Simulation summary

## KThCuS3 (space group Cmcm, orthorhombic), neutral Cu_S center (5-fold site), 36-atom supercell
vdW-DF2 results
net spin moment of the cell: 1 μB
largest spin moment on one atom: 0.112 μB